First-principles data

formula  space group  functional  remark  result
tetragonal zirconia  -  an optimally tuned hybrid (PBE-based, with a spin-orbit correction)  -  calculated lowest direct band gap minus fundamental band gap from the optimally tuned hybrid 0.08 eV
Ag2HgSiSe4  I-4  an optimally tuned hybrid (PBE-based, with a spin-orbit correction)  -  calculated lowest direct band gap minus fundamental band gap from the optimally tuned hybrid 0.00 eV
Zn2VN3  Cmc21  an optimally tuned hybrid (PBE-based, with a spin-orbit correction)  -  calculated lowest direct band gap minus fundamental band gap from the optimally tuned hybrid 0.19 eV
Ag2MgGeO4  I-4  an optimally tuned hybrid (PBE-based, with a spin-orbit correction)  -  calculated lowest direct band gap minus fundamental band gap from the optimally tuned hybrid 0.22 eV
Al4CO4  Cmc21  an optimally tuned hybrid (PBE-based)  -  calculated lowest direct band gap minus fundamental band gap from the optimally tuned hybrid 0.15 eV; tuned short-range Hartree–Fock exchange fraction 32.9 %; position variance ⟨r²⟩ − ⟨r⟩² of the tuning Wannier function 3.68 Å²
Zn5Se4S  I-4  an optimally tuned hybrid (PBE-based, with a spin-orbit correction)  -  calculated lowest direct band gap minus fundamental band gap from the optimally tuned hybrid 0.00 eV
In2Ga4O9  P-3c1  an optimally tuned hybrid (PBE-based, with a spin-orbit correction)  -  calculated lowest direct band gap minus fundamental band gap from the optimally tuned hybrid 0.07 eV
AgInTeS  I212121  an optimally tuned hybrid (PBE-based, with a spin-orbit correction)  -  calculated lowest direct band gap minus fundamental band gap from the optimally tuned hybrid 0.00 eV
AgHg2BS4  I-4  an optimally tuned hybrid (PBE-based, with a spin-orbit correction)  -  calculated lowest direct band gap minus fundamental band gap from the optimally tuned hybrid 0.00 eV
ZnBeTe2  P-4m2  an optimally tuned hybrid (PBE-based, with a spin-orbit correction)  -  calculated lowest direct band gap minus fundamental band gap from the optimally tuned hybrid 0.23 eV
Lu2GeO5  C2/c  an optimally tuned hybrid (PBE-based, with a spin-orbit correction)  -  calculated lowest direct band gap minus fundamental band gap from the optimally tuned hybrid 0.00 eV
RbSbF6 (rubidium hexafluoroantimonate)  R-3  an optimally tuned hybrid (PBE-based, with a spin-orbit correction)  -  calculated lowest direct band gap minus fundamental band gap from the optimally tuned hybrid 0.08 eV
La2GaN3  C2/c  an optimally tuned hybrid (PBE-based, with a spin-orbit correction)  -  calculated lowest direct band gap minus fundamental band gap from the optimally tuned hybrid 0.12 eV
CaMg2F6  C2/m  an optimally tuned hybrid (PBE-based)  -  calculated lowest direct band gap minus fundamental band gap from the optimally tuned hybrid 0.01 eV; tuned short-range Hartree–Fock exchange fraction 47.5 %; position variance ⟨r²⟩ − ⟨r⟩² of the tuning Wannier function 0.59 Å²
4H-lead iodide  P63mc  an optimally tuned hybrid (PBE-based, with a spin-orbit correction)  -  calculated lowest direct band gap minus fundamental band gap from the optimally tuned hybrid 0.00 eV
ScSbS3  P21/m  an optimally tuned hybrid (PBE-based, with a spin-orbit correction)  -  calculated lowest direct band gap minus fundamental band gap from the optimally tuned hybrid 0.38 eV
LiGaSi2O6  C2/c  an optimally tuned hybrid (PBE-based, with a spin-orbit correction)  -  calculated lowest direct band gap minus fundamental band gap from the optimally tuned hybrid 0.16 eV
Ba(BF4)F  Pmn21  an optimally tuned hybrid (PBE-based, with a spin-orbit correction)  -  calculated lowest direct band gap minus fundamental band gap from the optimally tuned hybrid 0.00 eV
Mg4Nb2O9  P-3c1  an optimally tuned hybrid (PBE-based, with a spin-orbit correction)  -  calculated lowest direct band gap minus fundamental band gap from the optimally tuned hybrid 0.00 eV
Cd2SnO4  Pbam  an optimally tuned hybrid (PBE-based, with a spin-orbit correction)  -  calculated lowest direct band gap minus fundamental band gap from the optimally tuned hybrid 0.03 eV
Cd4TeS3  P-43m  an optimally tuned hybrid (PBE-based, with a spin-orbit correction)  -  calculated lowest direct band gap minus fundamental band gap from the optimally tuned hybrid 0.00 eV
ZnGa4As4S  R3m  an optimally tuned hybrid (PBE-based, with a spin-orbit correction)  -  calculated lowest direct band gap minus fundamental band gap from the optimally tuned hybrid 0.00 eV
MgInF5  C2/c  an optimally tuned hybrid (PBE-based, with a spin-orbit correction)  -  calculated lowest direct band gap minus fundamental band gap from the optimally tuned hybrid 0.00 eV
Ca5P8  C2/m  an optimally tuned hybrid (PBE-based)  -  calculated lowest direct band gap minus fundamental band gap from the optimally tuned hybrid 0.03 eV; tuned short-range Hartree–Fock exchange fraction 22.6 %; position variance ⟨r²⟩ − ⟨r⟩² of the tuning Wannier function 5.57 Å²
Ca2Zr3O8  C2/m  an optimally tuned hybrid (PBE-based, with a spin-orbit correction)  -  calculated lowest direct band gap minus fundamental band gap from the optimally tuned hybrid 0.11 eV
Bi2Mg4O9  P-3c1  an optimally tuned hybrid (PBE-based, with a spin-orbit correction)  -  calculated lowest direct band gap minus fundamental band gap from the optimally tuned hybrid 0.00 eV
SrZn2O3  Immm  an optimally tuned hybrid (PBE-based, with a spin-orbit correction)  -  calculated lowest direct band gap minus fundamental band gap from the optimally tuned hybrid 0.66 eV
Mg3SbN  Pm-3m  an optimally tuned hybrid (PBE-based, with a spin-orbit correction)  -  calculated lowest direct band gap minus fundamental band gap from the optimally tuned hybrid 0.13 eV
K3Cd2SbO6  C2/m  an optimally tuned hybrid (PBE-based, with a spin-orbit correction)  -  calculated lowest direct band gap minus fundamental band gap from the optimally tuned hybrid 0.18 eV
MgHgS2  P-4m2  an optimally tuned hybrid (PBE-based, with a spin-orbit correction)  -  calculated lowest direct band gap minus fundamental band gap from the optimally tuned hybrid 0.00 eV
CsErO2  P63/mmc  an optimally tuned hybrid (PBE-based)  4f levels left out  calculated lowest direct band gap minus fundamental band gap from the optimally tuned hybrid 0.32 eV; tuned short-range Hartree–Fock exchange fraction 25.6 %; position variance ⟨r²⟩ − ⟨r⟩² of the tuning Wannier function 1.61 Å²
InAlTe3  Cc  an optimally tuned hybrid (PBE-based, with a spin-orbit correction)  -  calculated lowest direct band gap minus fundamental band gap from the optimally tuned hybrid 0.21 eV